Simulation summary

W₇N(316) (I4/m) / DFT-r2SCAN / work function 4.3 eV